DFT results

| formula | space group | case | functional | remark | result |
|---|---|---|---|---|---|
| hexagonal ordered Hf<sub>0.5</sub>Ti<sub>0.5</sub>B<sub>2</sub> | P6/mmm, hexagonal | uniaxial strain ε = +3.6% along [0001] | WC | - | density of states within about 0.2 eV of the Fermi level 0.116 states/eV per atom; energy relative to the unstrained cell 14.52 meV/atom; uniaxial stress, positive in tension 14.28 GPa |
| LiNbO3-type TiFeO<sub>3</sub> | - | - | PBEsol | not the ground state; doubtful | density of states within about 0.2 eV of the Fermi level 0.417 states/eV per atom; spin polarisation near the Fermi level -100 % |
| PdPtP | P-62m | - | PBEsol | - | density of states within about 0.2 eV of the Fermi level 0.574 states/eV per atom |
| trigonal Fe<sub>3</sub>Co<sub>2</sub>Pt | P-3m1, trigonal | - | r2SCAN | - | density of states within about 0.2 eV of the Fermi level 0.831 states/eV per atom; spin polarisation near the Fermi level -67.58 %; largest spin moment on one atom 3.078 μB |